| Compound | Symmetry | Case | Functional | Remark | Result |
|---|---|---|---|---|---|
| cubic intermetallic TaV4Mo | F-43m | neutral B at an interstitial site (B_i), supercell of 24 atoms | r2SCAN | - | DOS within ~0.4 eV of EF 0.634 states/eV per atom |
| AgInTe2 | R3m | - | r2SCAN | - | DOS within ~0.4 eV of EF 0.181 states/eV per atom |
| Ge4SnC3 | P3m1 | neutral Ge vacancy (site 4 of 4), 32-atom cell | PBE | doubtful | DOS within ~0.4 eV of EF 0.150 states/eV per atom |
| hexagonal vanadium diboride | - | Mn atom occupying a vanadium lattice site (Mn_V), site fraction 1/8 | PBE | - | DOS within ~0.4 eV of EF 0.449 states/eV per atom; near-EF spin polarization 7.04 %; total magnetic moment per cell 1.851 Bohr magnetons; maximum local spin moment 1.843 Bohr magnetons |
| orthorhombic SnAg3 | - | - | TPSS | - | DOS within ~0.4 eV of EF 0.263 states/eV per atom |
| orthorhombic HfTi3N4 (hafnium titanium nitride) | Cmmm | - | revPBE | - | DOS within ~0.4 eV of EF 0.418 states/eV per atom |
| Au3CuNi2Sn2 | Amm2 | Ag substituting for Cu, 1 in 4 | PBE | - | DOS within ~0.4 eV of EF 0.521 states/eV per atom |
| orthorhombic intermetallic CaMg14Mn | Amm2 | neutral C at an interstitial site (C_i), supercell of 32 atoms | LDA | - | DOS within ~0.4 eV of EF 0.511 states/eV per atom; near-EF spin polarization -13.68 %; maximum local spin moment 3.849 Bohr magnetons |
| tetragonal intermetallic IrGa3 | P42/mnm | Mn atom occupying an Ir lattice site (MnIr), with 25% manganese | SCAN | - | DOS within ~0.4 eV of EF 0.257 states/eV per atom |
| monoclinic NiCoPt6Ge4Si4 | Cm | - | r2SCAN | - | DOS within ~0.4 eV of EF 0.271 states/eV per atom |
| tetragonal intermetallic PtCuAl4 | P4/mmm | - | r²SCAN+rVV10 | - | DOS within ~0.4 eV of EF 0.332 states/eV per atom |
| cubic intermetallic TiCo4Al | F-43m | Pb atom occupying an Al lattice site (PbAl), site fraction 1/4 | LDA | - | DOS within ~0.4 eV of EF 1.351 states/eV per atom; maximum local spin moment 0.000 Bohr magnetons |
| orthorhombic intermetallic Th3Co3SnPb2 | Amm2 | - | PBEsol | - | DOS within ~0.4 eV of EF 0.515 states/eV per atom; excess enthalpy over a mechanical mixture of P-62m ThCoSn and P-62m ThCoPb -4.283 meV atom⁻¹ |
| AlB2-type yttrium diboride | - | - | r2SCAN | - | DOS within ~0.4 eV of EF 0.291 states/eV per atom |
| L12 PtPd3 | - | - | LDA | - | DOS within ~0.4 eV of EF 1.574 states/eV per atom |
| HfTi2Nb3CN5 | Cm | - | PBEsol | - | DOS within ~0.4 eV of EF 0.402 states/eV per atom |
| monoclinic Sn5Ge3Si2 | Cm | Al atom occupying a Ge lattice site (AlGe) (next to 2 Si and 2 Sn), with 16.7% aluminum | PW91 | - | DOS within ~0.4 eV of EF 0.163 states/eV per atom |
| trigonal TiNb3Mo2C3 (titanium niobium molybdenum carbide) | P3m1 | - | PBE+D2 | - | DOS within ~0.4 eV of EF 0.533 states/eV per atom |
| WMoTe4 | - | As substituting for Te (site 4 of 4) in a sheet, 4.17% As | PBEsol | - | DOS within ~0.4 eV of EF 0.294 states/eV per atom |
| tetragonal intermetallic TiCo2Al2 | I4mm | Ge atom occupying an Al lattice site (GeAl) (8-fold site), with 25% germanium | PBEsol | - | DOS within ~0.4 eV of EF 0.777 states/eV per atom; near-EF spin polarization 5.73 %; total magnetic moment per cell 1.005 Bohr magnetons; maximum local spin moment 0.246 Bohr magnetons |
| rhombohedral PbCdTe2 (lead cadmium telluride) | R-3m | Sb atom occupying a Pb lattice site (SbPb), site fraction 1/7 | r2SCAN | - | DOS within ~0.4 eV of EF 0.143 states/eV per atom |
| C15 ScAl2 | Fd-3m | Ti substituting for Sc, 1 in 8 | PBEsol | - | DOS within ~0.4 eV of EF 0.537 states/eV per atom |
| HfZrTi2N4 | Cmmm | - | LDA | - | DOS within ~0.4 eV of EF 0.423 states/eV per atom |
| hexagonal YSc3B8 (yttrium scandium boride) | P6/mmm | C atom occupying a B lattice site (CB) (site 1 of 2), site fraction 1/16 | LAK | - | DOS within ~0.4 eV of EF 0.260 states/eV per atom |
| MoWCSi | P31m | - | LDA | - | DOS within ~0.4 eV of EF 0.430 states/eV per atom |
| orthorhombic NbW2MoS8 (niobium tungsten molybdenum sulfide) | Pmm2 | - | GFN1-xTB (tight binding) | - | DOS within ~0.4 eV of EF 0.296 states/eV per atom |
| trigonal GeSiCSn | P3m1 | - | PBEsol | - | DOS within ~0.4 eV of EF 0.087 states/eV per atom |
| Heusler Pd2LiGe | Fm-3m | neutral Li-site vacancy (VLi), supercell of 32 atoms | r2SCAN | - | DOS within ~0.4 eV of EF 0.460 states/eV per atom |
| monoclinic Nb4AsP3 | C2 | - | r2SCAN | doubtful: the average over energy may be far from the value at the Fermi level itself, and can even change the other way | DOS within ~0.4 eV of EF 0.232 states/eV per atom |
| rhombohedral GaInNAs | R3m | neutral As on the Ga site (AsGa), supercell of 28 atoms | r2SCAN | - | DOS within ~0.4 eV of EF 0.144 states/eV per atom |
| trigonal AlGaNAs | P3m1 | - | r2SCAN | doubtful | DOS within ~0.4 eV of EF 0.093 states/eV per atom |
| tetragonal iron chromium sulfide | I41/amd | Co atom occupying a Cr lattice site (CoCr), site fraction 1/8 | PBEsol | - | DOS within ~0.4 eV of EF 0.565 states/eV per atom; near-EF spin polarization 66.14 %; total magnetic moment per cell 5.394 Bohr magnetons; maximum local spin moment 2.628 Bohr magnetons |